Computed values

r2SCAN predicts that F5 In1 Sr1 [No. 15] has a volumetric mass density of 5.54 g/cm³, a ΔE vs. competing phases of -4 meV atom⁻¹ and a cohesion energy of 4.68 eV atom⁻¹.

a fit to the RPA's screening (on r2SCAN's bands) predicts that As4 Be1 Cd1 Ge2 [No. 82] has a screening wavenumber of 1.21 Å⁻¹.